Q: What does r²SCAN give for Fe3Mo (#123)?
A: The n(Mo 4d) per atom summed over filled states is 5.4, the centroid of the occupied Mo 4d PDOS (E_F = 0) is -2.60 eV, the n(Fe 3d) per atom summed over filled states is 6.7 and the centroid of the occupied Fe 3d PDOS (E_F = 0) is -2.48 eV.

Q: What does r²SCAN+rVV10 give for NpK4S5 (#87)?
A: The mean Bader effective charge Q_B of K is 0.80 e, the mean Bader effective charge Q_B of Np is 2.03 e and the mean Bader effective charge Q_B of S is -1.05 e.

Task: estimate the r²SCAN result for TiFeAl (Cmcm).
Answer: mean Bader basin volume V_Bader of Ti 11.3 Å3, mean Bader basin volume V_Bader of Fe 17.6 Å3 and mean Bader basin volume V_Bader of Al 14.0 Å3

Task: estimate the r²SCAN result for Pd6Y2P (#225).
Answer: ε′(633 nm) 5.3 and Im(ε) at 633 nm 7.8

Q: What does r²SCAN give for Ru3VTi2 (#123)?
A: The ħω_p is 3.43 eV, the root mean square (RMS) electron velocity on the Fermi surface is 4.18 ×10⁵ m/s, the interconnect figure of merit ρλ is 20.9 ×10⁻¹⁶ Ω m², the lowest free-carrier plasma energy is 3.00 eV, the maximum plasma frequency is 3.63 eV and the ρλ along the most favorable axis is 17.5 ×10⁻¹⁶ Ω m².

Task: estimate the r²SCAN result for AuPt6V (#123).
Answer: electric field gradient V_zz at V -1.27 ×10²¹ V/m², η_Q(V) 0.00, magnitude of the V quadrupole coupling constant 1.59 MHz and highest pure quadrupole resonance frequency of vanadium 0.341 MHz

Task: estimate the HSE06 result for double perovskite OsYbBa2O6.
Answer: calculated band gap 1.89 eV

Q: What does r²SCAN give for FeWTi2 (#123)?
A: The energy width ΔE of the hyperbolic window is 0.00 eV and the mean imaginary part of the interband dielectric function from 800 to 2500 nm is 49.

Task: estimate the r²SCAN result for RuK3O5 (#152).
Answer: d_NN(Ru–O) 1.76 angstrom and d_NN(K–O) 2.61 angstrom

Task: estimate the r²SCAN+rVV10 result for Ca3PCl3 (#221).
Answer: conduction-band density-of-states effective mass 1.3 m0, 300 K effective density of conduction-band states N_C 3.8e+19 cm⁻³, gap to the next-higher conduction band 0.00 eV, hole effective mass 0.61 m0, hole density-of-states effective mass 1.2 m0 and 300 K effective density of valence-band states N_V 3.4e+19 cm⁻³

Q: What does r²SCAN give for Al2Pt9Pd (#123)?
A: The ħω_p is 4.21 eV, the root mean square (RMS) electron velocity on the Fermi surface is 3.44 ×10⁵ m/s, the interconnect figure of merit ρλ is 10.2 ×10⁻¹⁶ Ω m², the lowest free-carrier plasma energy is 3.54 eV, the maximum plasma frequency is 4.51 eV and the ρλ along the most favorable axis is 9.09 ×10⁻¹⁶ Ω m².

Q: What does r²SCAN+U give for AgFeO2 (C2/c)?
A: The effective electron mass at 7° to the a* axis is 0.90 m0, the electron effective mass m_e* along the b direction is 1.4 m0 and the electron effective mass at 7° from the c axis is 2.7 m0.

Q: What does r²SCAN+rVV10 give for CsLiB2Cl8 (R-3)?
A: The conduction-band density-of-states effective mass is 6.9 m0, the 300 K effective density of conduction-band states N_C is 4.5e+20 cm⁻³, the gap to the next-higher conduction band is 0.00 eV, the hole effective mass is 6.9 m0, the hole density-of-states effective mass is 18 m0 and the 300 K effective density of valence-band states N_V is 1.8e+21 cm⁻³.

Task: estimate the r²SCAN result for Cu6Ba2P5 (#139).
Answer: volume-specific absorption cross-section σ_abs/V of a small sphere in H₂O (400–700 nm) 22 μm²/μm³ and volume-specific absorption cross-section σ_abs/V of a small sphere in H₂O (700–1350 nm) 13 μm²/μm³

Q: What does HSE06 give for Cs2GeI2Cl4 (#139)?
A: The calculated band gap is 1.62 eV.

Q: What does r²SCAN+rVV10 give for Pb2Cs2BrCl5 (#38)?
A: The electron effective mass m* is 0.32 m0.